At the binary-encounter-Bethe (BEB) theory on Hartree-Fock orbitals with an ωB97M-V threshold level, gaseous AlMe2(CF3) (name: dimethyl(trifluoromethyl)aluminium) (remark: not checked against measurements) shows an electron-impact ionization rate coefficient (Maxwellian electrons, kT = 2 eV) of 1.4e-16 m³/s, an electron-impact ionization rate coefficient (Maxwellian electrons, kT = 3 eV) of 1.4e-15 m³/s, an electron-impact ionization rate coefficient (Maxwellian electrons, kT = 5 eV) of 1.1e-14 m³/s and an electron-impact ionization rate coefficient (Maxwellian electrons, kT = 10 eV) of 6.9e-14 m³/s. At the binary-encounter-Bethe (BEB) theory on Hartree-Fock orbitals with an ωB97M-V threshold level, gaseous AlF2Br (name: bromodifluoroaluminium) (remark: not checked against measurements) shows an electron-impact ionization rate coefficient (Maxwellian electrons, kT = 2 eV) of 9.3e-17 m³/s, an electron-impact ionization rate coefficient (Maxwellian electrons, kT = 3 eV) of 9.8e-16 m³/s, an electron-impact ionization rate coefficient (Maxwellian electrons, kT = 5 eV) of 7.7e-15 m³/s and an electron-impact ionization rate coefficient (Maxwellian electrons, kT = 10 eV) of 4.6e-14 m³/s. According to binary-encounter-Bethe (BEB) theory on Hartree-Fock orbitals with an ωB97M-V threshold, gaseous IrCl (name: iridium monochloride) (remark: not checked against measurements; its ionization threshold is unsure; Hartree-Fock's electronic state may differ from DFT's) has an electron-impact ionization rate coefficient (Maxwellian electrons, kT = 2 eV) of 3.3e-16 m³/s, an electron-impact ionization rate coefficient (Maxwellian electrons, kT = 3 eV) of 2.6e-15 m³/s, an electron-impact ionization rate coefficient (Maxwellian electrons, kT = 5 eV) of 1.6e-14 m³/s and an electron-impact ionization rate coefficient (Maxwellian electrons, kT = 10 eV) of 7.3e-14 m³/s. According to binary-encounter-Bethe (BEB) theory on Hartree-Fock orbitals with an ωB97M-V threshold, gaseous GaMe3(NH3) (name: amminetrimethylgallium) (remark: not checked against measurements) has an electron-impact ionization rate coefficient (Maxwellian electrons, kT = 2 eV) of 5.7e-16 m³/s, an electron-impact ionization rate coefficient (Maxwellian electrons, kT = 3 eV) of 3.9e-15 m³/s, an electron-impact ionization rate coefficient (Maxwellian electrons, kT = 5 eV) of 2.3e-14 m³/s and an electron-impact ionization rate coefficient (Maxwellian electrons, kT = 10 eV) of 1.1e-13 m³/s. According to binary-encounter-Bethe (BEB) theory on Hartree-Fock orbitals with an ωB97M-V threshold, gaseous InMe2(StBu) (name: (tert-butanethiolato)dimethylindium) (remark: not checked against measurements) has an electron-impact ionization rate coefficient (Maxwellian electrons, kT = 2 eV) of 8.5e-16 m³/s, an electron-impact ionization rate coefficient (Maxwellian electrons, kT = 3 eV) of 5.9e-15 m³/s, an electron-impact ionization rate coefficient (Maxwellian electrons, kT = 5 eV) of 3.5e-14 m³/s and an electron-impact ionization rate coefficient (Maxwellian electrons, kT = 10 eV) of 1.7e-13 m³/s. At the binary-encounter-Bethe (BEB) theory on Hartree-Fock orbitals with an ωB97M-V threshold level, gaseous nPrSH (name: 1-propanethiol) (remark: not checked against measurements) shows an electron-impact ionization rate coefficient (Maxwellian electrons, kT = 2 eV) of 3.4e-16 m³/s, an electron-impact ionization rate coefficient (Maxwellian electrons, kT = 3 eV) of 2.6e-15 m³/s, an electron-impact ionization rate coefficient (Maxwellian electrons, kT = 5 eV) of 1.6e-14 m³/s and an electron-impact ionization rate coefficient (Maxwellian electrons, kT = 10 eV) of 8.4e-14 m³/s. At the binary-encounter-Bethe (BEB) theory on Hartree-Fock orbitals with an ωB97M-V threshold level, gaseous MoO(NH2) (name: amidooxomolybdenum) (remark: not checked against measurements; Hartree-Fock's electronic state may differ from DFT's) shows an electron-impact ionization rate coefficient (Maxwellian electrons, kT = 2 eV) of 4.1e-16 m³/s, an electron-impact ionization rate coefficient (Maxwellian electrons, kT = 3 eV) of 2.5e-15 m³/s, an electron-impact ionization rate coefficient (Maxwellian electrons, kT = 5 eV) of 1.3e-14 m³/s and an electron-impact ionization rate coefficient (Maxwellian electrons, kT = 10 eV) of 6.2e-14 m³/s. According to binary-encounter-Bethe (BEB) theory on Hartree-Fock orbitals with an ωB97M-V threshold, gaseous RuCl(NH2) (name: amidochlororuthenium) (remark: not checked against measurements; its ionization threshold is unsure; Hartree-Fock's electronic state may differ from DFT's) has an electron-impact ionization rate coefficient (Maxwellian electrons, kT = 2 eV) of 3.7e-16 m³/s, an electron-impact ionization rate coefficient (Maxwellian electrons, kT = 3 eV) of 2.7e-15 m³/s, an electron-impact ionization rate coefficient (Maxwellian electrons, kT = 5 eV) of 1.6e-14 m³/s and an electron-impact ionization rate coefficient (Maxwellian electrons, kT = 10 eV) of 8e-14 m³/s. According to binary-encounter-Bethe (BEB) theory on Hartree-Fock orbitals with an ωB97M-V threshold, gaseous AsF2 (name: arsenic difluoride) (remark: not checked against measurements) has an electron-impact ionization rate coefficient (Maxwellian electrons, kT = 2 eV) of 1.2e-16 m³/s, an electron-impact ionization rate coefficient (Maxwellian electrons, kT = 3 eV) of 8.2e-16 m³/s, an electron-impact ionization rate coefficient (Maxwellian electrons, kT = 5 eV) of 5.1e-15 m³/s and an electron-impact ionization rate coefficient (Maxwellian electrons, kT = 10 eV) of 2.8e-14 m³/s. At the binary-encounter-Bethe (BEB) theory on Hartree-Fock orbitals with an ωB97M-V threshold level, gaseous W(CO)2(PH3) (name: dicarbonyl(phosphine)tungsten) (remark: not checked against measurements; Hartree-Fock's electronic state may differ from DFT's) shows an electron-impact ionization rate coefficient (Maxwellian electrons, kT = 2 eV) of 1.9e-15 m³/s, an electron-impact ionization rate coefficient (Maxwellian electrons, kT = 3 eV) of 9.1e-15 m³/s, an electron-impact ionization rate coefficient (Maxwellian electrons, kT = 5 eV) of 3.8e-14 m³/s and an electron-impact ionization rate coefficient (Maxwellian electrons, kT = 10 eV) of 1.5e-13 m³/s. At the binary-encounter-Bethe (BEB) theory on Hartree-Fock orbitals with an ωB97M-V threshold level, gaseous BCl(OEt) (name: chloro(ethoxo)boron) (remark: not checked against measurements) shows an electron-impact ionization rate coefficient (Maxwellian electrons, kT = 2 eV) of 2.9e-16 m³/s, an electron-impact ionization rate coefficient (Maxwellian electrons, kT = 3 eV) of 2.1e-15 m³/s, an electron-impact ionization rate coefficient (Maxwellian electrons, kT = 5 eV) of 1.3e-14 m³/s and an electron-impact ionization rate coefficient (Maxwellian electrons, kT = 10 eV) of 7.2e-14 m³/s. At the binary-encounter-Bethe (BEB) theory on Hartree-Fock orbitals with an ωB97M-V threshold level, gaseous HCO (name: formyl radical) (remark: not checked against measurements) shows an electron-impact ionization rate coefficient (Maxwellian electrons, kT = 2 eV) of 6.9e-17 m³/s, an electron-impact ionization rate coefficient (Maxwellian electrons, kT = 3 eV) of 5.1e-16 m³/s, an electron-impact ionization rate coefficient (Maxwellian electrons, kT = 5 eV) of 3.3e-15 m³/s and an electron-impact ionization rate coefficient (Maxwellian electrons, kT = 10 eV) of 1.9e-14 m³/s. At the binary-encounter-Bethe (BEB) theory on Hartree-Fock orbitals with an ωB97M-V threshold level, gaseous PtO3 (name: platinum trioxide) (remark: not checked against measurements; its ionization threshold is unsure; Hartree-Fock's electronic state may differ from DFT's) shows an electron-impact ionization rate coefficient (Maxwellian electrons, kT = 2 eV) of 5.5e-17 m³/s, an electron-impact ionization rate coefficient (Maxwellian electrons, kT = 3 eV) of 6.4e-16 m³/s, an electron-impact ionization rate coefficient (Maxwellian electrons, kT = 5 eV) of 5.7e-15 m³/s and an electron-impact ionization rate coefficient (Maxwellian electrons, kT = 10 eV) of 3.9e-14 m³/s. At the binary-encounter-Bethe (BEB) theory on Hartree-Fock orbitals with an ωB97M-V threshold level, gaseous InCl2(NHtBu) (name: (tert-butylamido)dichloroindium) (remark: not checked against measurements) shows an electron-impact ionization rate coefficient (Maxwellian electrons, kT = 2 eV) of 3.9e-16 m³/s, an electron-impact ionization rate coefficient (Maxwellian electrons, kT = 3 eV) of 3.5e-15 m³/s, an electron-impact ionization rate coefficient (Maxwellian electrons, kT = 5 eV) of 2.5e-14 m³/s and an electron-impact ionization rate coefficient (Maxwellian electrons, kT = 10 eV) of 1.4e-13 m³/s. At the binary-encounter-Bethe (BEB) theory on Hartree-Fock orbitals with an ωB97M-V threshold level, gaseous GeH3(SiH3) (name: (silyl)germane) (remark: not checked against measurements) shows an electron-impact ionization rate coefficient (Maxwellian electrons, kT = 2 eV) of 2.2e-16 m³/s, an electron-impact ionization rate coefficient (Maxwellian electrons, kT = 3 eV) of 2e-15 m³/s, an electron-impact ionization rate coefficient (Maxwellian electrons, kT = 5 eV) of 1.4e-14 m³/s and an electron-impact ionization rate coefficient (Maxwellian electrons, kT = 10 eV) of 7.1e-14 m³/s. At the binary-encounter-Bethe (BEB) theory on Hartree-Fock orbitals with an ωB97M-V threshold level, gaseous WCpH (name: (cyclopentadienyl)hydridotungsten) (remark: not checked against measurements; Hartree-Fock's electronic state may differ from DFT's) shows an electron-impact ionization rate coefficient (Maxwellian electrons, kT = 2 eV) of 1.4e-15 m³/s, an electron-impact ionization rate coefficient (Maxwellian electrons, kT = 3 eV) of 7.3e-15 m³/s, an electron-impact ionization rate coefficient (Maxwellian electrons, kT = 5 eV) of 3.4e-14 m³/s and an electron-impact ionization rate coefficient (Maxwellian electrons, kT = 10 eV) of 1.4e-13 m³/s. At the binary-encounter-Bethe (BEB) theory on Hartree-Fock orbitals with an ωB97M-V threshold level, gaseous BCl2(NHtBu) (name: (tert-butylamino)dichloroborane) (remark: not checked against measurements) shows an electron-impact ionization rate coefficient (Maxwellian electrons, kT = 2 eV) of 2.8e-16 m³/s, an electron-impact ionization rate coefficient (Maxwellian electrons, kT = 3 eV) of 2.7e-15 m³/s, an electron-impact ionization rate coefficient (Maxwellian electrons, kT = 5 eV) of 2.1e-14 m³/s and an electron-impact ionization rate coefficient (Maxwellian electrons, kT = 10 eV) of 1.2e-13 m³/s. According to binary-encounter-Bethe (BEB) theory on Hartree-Fock orbitals with an ωB97M-V threshold, gaseous RuI2(CO)3 (name: tricarbonyldiiodoruthenium) (remark: not checked against measurements; its ionization threshold is unsure; Hartree-Fock's electronic state may differ from DFT's) has an electron-impact ionization rate coefficient (Maxwellian electrons, kT = 2 eV) of 1.1e-15 m³/s, an electron-impact ionization rate coefficient (Maxwellian electrons, kT = 3 eV) of 7e-15 m³/s, an electron-impact ionization rate coefficient (Maxwellian electrons, kT = 5 eV) of 3.8e-14 m³/s and an electron-impact ionization rate coefficient (Maxwellian electrons, kT = 10 eV) of 1.7e-13 m³/s. At the binary-encounter-Bethe (BEB) theory on Hartree-Fock orbitals with an ωB97M-V threshold level, gaseous CoCl2(PH3) (name: dichloro(phosphine)cobalt) (remark: not checked against measurements; Hartree-Fock's electronic state may differ from DFT's) shows an electron-impact ionization rate coefficient (Maxwellian electrons, kT = 2 eV) of 2.8e-16 m³/s, an electron-impact ionization rate coefficient (Maxwellian electrons, kT = 3 eV) of 2.6e-15 m³/s, an electron-impact ionization rate coefficient (Maxwellian electrons, kT = 5 eV) of 1.8e-14 m³/s and an electron-impact ionization rate coefficient (Maxwellian electrons, kT = 10 eV) of 9.3e-14 m³/s. At the binary-encounter-Bethe (BEB) theory on Hartree-Fock orbitals with an ωB97M-V threshold level, gaseous YCl3(SMe2) (name: trichloro(dimethyl sulfide)yttrium) (remark: not checked against measurements; Hartree-Fock's electronic state may differ from DFT's) shows an electron-impact ionization rate coefficient (Maxwellian electrons, kT = 2 eV) of 3.8e-16 m³/s, an electron-impact ionization rate coefficient (Maxwellian electrons, kT = 3 eV) of 3.8e-15 m³/s, an electron-impact ionization rate coefficient (Maxwellian electrons, kT = 5 eV) of 2.8e-14 m³/s and an electron-impact ionization rate coefficient (Maxwellian electrons, kT = 10 eV) of 1.5e-13 m³/s. According to binary-encounter-Bethe (BEB) theory on Hartree-Fock orbitals with an ωB97M-V threshold, gaseous GeH2Ph (name: dihydrido(phenyl)germanium) (remark: not checked against measurements) has an electron-impact ionization rate coefficient (Maxwellian electrons, kT = 2 eV) of 7.9e-16 m³/s, an electron-impact ionization rate coefficient (Maxwellian electrons, kT = 3 eV) of 4.9e-15 m³/s, an electron-impact ionization rate coefficient (Maxwellian electrons, kT = 5 eV) of 2.7e-14 m³/s and an electron-impact ionization rate coefficient (Maxwellian electrons, kT = 10 eV) of 1.2e-13 m³/s. According to binary-encounter-Bethe (BEB) theory on Hartree-Fock orbitals with an ωB97M-V threshold, gaseous W(NtBu)(NMe2) (name: (tert-butylimido)(dimethylamido)tungsten) (remark: not checked against measurements; its ionization threshold is unsure; Hartree-Fock's electronic state may differ from DFT's; a ground state's spin is unsure) has an electron-impact ionization rate coefficient (Maxwellian electrons, kT = 2 eV) of 1e-15 m³/s, an electron-impact ionization rate coefficient (Maxwellian electrons, kT = 3 eV) of 6.4e-15 m³/s, an electron-impact ionization rate coefficient (Maxwellian electrons, kT = 5 eV) of 3.7e-14 m³/s and an electron-impact ionization rate coefficient (Maxwellian electrons, kT = 10 eV) of 1.8e-13 m³/s. According to binary-encounter-Bethe (BEB) theory on Hartree-Fock orbitals with an ωB97M-V threshold, gaseous Mo(PF3)5 (name: pentakis(trifluorophosphine)molybdenum) (remark: not checked against measurements; Hartree-Fock's electronic state may differ from DFT's) has an electron-impact ionization rate coefficient (Maxwellian electrons, kT = 2 eV) of 6e-16 m³/s, an electron-impact ionization rate coefficient (Maxwellian electrons, kT = 3 eV) of 4e-15 m³/s, an electron-impact ionization rate coefficient (Maxwellian electrons, kT = 5 eV) of 2.4e-14 m³/s and an electron-impact ionization rate coefficient (Maxwellian electrons, kT = 10 eV) of 1.4e-13 m³/s. According to binary-encounter-Bethe (BEB) theory on Hartree-Fock orbitals with an ωB97M-V threshold, gaseous TiF(NMe2) (name: (dimethylamido)fluorotitanium) (remark: not checked against measurements; Hartree-Fock's electronic state may differ from DFT's) has an electron-impact ionization rate coefficient (Maxwellian electrons, kT = 2 eV) of 6.6e-16 m³/s, an electron-impact ionization rate coefficient (Maxwellian electrons, kT = 3 eV) of 3.5e-15 m³/s, an electron-impact ionization rate coefficient (Maxwellian electrons, kT = 5 eV) of 1.8e-14 m³/s and an electron-impact ionization rate coefficient (Maxwellian electrons, kT = 10 eV) of 8.2e-14 m³/s. According to binary-encounter-Bethe (BEB) theory on Hartree-Fock orbitals with an ωB97M-V threshold, gaseous IrMeCl2 (name: dichloro(methyl)iridium) (remark: not checked against measurements; Hartree-Fock's electronic state may differ from DFT's) has an electron-impact ionization rate coefficient (Maxwellian electrons, kT = 2 eV) of 2.4e-16 m³/s, an electron-impact ionization rate coefficient (Maxwellian electrons, kT = 3 eV) of 2.3e-15 m³/s, an electron-impact ionization rate coefficient (Maxwellian electrons, kT = 5 eV) of 1.7e-14 m³/s and an electron-impact ionization rate coefficient (Maxwellian electrons, kT = 10 eV) of 9.2e-14 m³/s. At the binary-encounter-Bethe (BEB) theory on Hartree-Fock orbitals with an ωB97M-V threshold level, gaseous HfCl3(OMe) (name: trichloro(methoxo)hafnium) (remark: not checked against measurements; Hartree-Fock's electronic state may differ from DFT's) shows an electron-impact ionization rate coefficient (Maxwellian electrons, kT = 2 eV) of 1.9e-16 m³/s, an electron-impact ionization rate coefficient (Maxwellian electrons, kT = 3 eV) of 2.2e-15 m³/s, an electron-impact ionization rate coefficient (Maxwellian electrons, kT = 5 eV) of 1.8e-14 m³/s and an electron-impact ionization rate coefficient (Maxwellian electrons, kT = 10 eV) of 1e-13 m³/s. At the binary-encounter-Bethe (BEB) theory on Hartree-Fock orbitals with an ωB97M-V threshold level, gaseous Zr(OMe)4(CO) (name: carbonyltetramethoxozirconium) (remark: not checked against measurements; Hartree-Fock's electronic state may differ from DFT's) shows an electron-impact ionization rate coefficient (Maxwellian electrons, kT = 2 eV) of 4.7e-16 m³/s, an electron-impact ionization rate coefficient (Maxwellian electrons, kT = 3 eV) of 3.8e-15 m³/s, an electron-impact ionization rate coefficient (Maxwellian electrons, kT = 5 eV) of 2.6e-14 m³/s and an electron-impact ionization rate coefficient (Maxwellian electrons, kT = 10 eV) of 1.5e-13 m³/s. At the binary-encounter-Bethe (BEB) theory on Hartree-Fock orbitals with an ωB97M-V threshold level, gaseous AsH2Ph (name: phenylarsine) (remark: not checked against measurements) shows an electron-impact ionization rate coefficient (Maxwellian electrons, kT = 2 eV) of 6.7e-16 m³/s, an electron-impact ionization rate coefficient (Maxwellian electrons, kT = 3 eV) of 4.7e-15 m³/s, an electron-impact ionization rate coefficient (Maxwellian electrons, kT = 5 eV) of 2.7e-14 m³/s and an electron-impact ionization rate coefficient (Maxwellian electrons, kT = 10 eV) of 1.3e-13 m³/s. According to binary-encounter-Bethe (BEB) theory on Hartree-Fock orbitals with an ωB97M-V threshold, gaseous HfH2F2 (name: difluorodihydridohafnium) (remark: not checked against measurements; Hartree-Fock's electronic state may differ from DFT's) has an electron-impact ionization rate coefficient (Maxwellian electrons, kT = 2 eV) of 8.5e-17 m³/s, an electron-impact ionization rate coefficient (Maxwellian electrons, kT = 3 eV) of 8.5e-16 m³/s, an electron-impact ionization rate coefficient (Maxwellian electrons, kT = 5 eV) of 6.5e-15 m³/s and an electron-impact ionization rate coefficient (Maxwellian electrons, kT = 10 eV) of 3.8e-14 m³/s. According to binary-encounter-Bethe (BEB) theory on Hartree-Fock orbitals with an ωB97M-V threshold, gaseous Rh(iPr-amd) (name: (N,N'-diisopropylacetamidinato)rhodium) (remark: not checked against measurements; Hartree-Fock's electronic state may differ from DFT's; a ground state's spin is unsure; spin-contaminated) has an electron-impact ionization rate coefficient (Maxwellian electrons, kT = 2 eV) of 1.4e-15 m³/s, an electron-impact ionization rate coefficient (Maxwellian electrons, kT = 3 eV) of 8.1e-15 m³/s, an electron-impact ionization rate coefficient (Maxwellian electrons, kT = 5 eV) of 4.5e-14 m³/s and an electron-impact ionization rate coefficient (Maxwellian electrons, kT = 10 eV) of 2.2e-13 m³/s. At the binary-encounter-Bethe (BEB) theory on Hartree-Fock orbitals with an ωB97M-V threshold level, gaseous Ga(NEt2)3 (name: tris(diethylamido)gallium) (remark: not checked against measurements) shows an electron-impact ionization rate coefficient (Maxwellian electrons, kT = 2 eV) of 1.1e-15 m³/s, an electron-impact ionization rate coefficient (Maxwellian electrons, kT = 3 eV) of 7.8e-15 m³/s, an electron-impact ionization rate coefficient (Maxwellian electrons, kT = 5 eV) of 5e-14 m³/s and an electron-impact ionization rate coefficient (Maxwellian electrons, kT = 10 eV) of 2.7e-13 m³/s. According to binary-encounter-Bethe (BEB) theory on Hartree-Fock orbitals with an ωB97M-V threshold, gaseous ZnCl(NMe2) (name: chloro(dimethylamido)zinc) (remark: not checked against measurements) has an electron-impact ionization rate coefficient (Maxwellian electrons, kT = 2 eV) of 4.5e-16 m³/s, an electron-impact ionization rate coefficient (Maxwellian electrons, kT = 3 eV) of 3.1e-15 m³/s, an electron-impact ionization rate coefficient (Maxwellian electrons, kT = 5 eV) of 1.8e-14 m³/s and an electron-impact ionization rate coefficient (Maxwellian electrons, kT = 10 eV) of 9.2e-14 m³/s.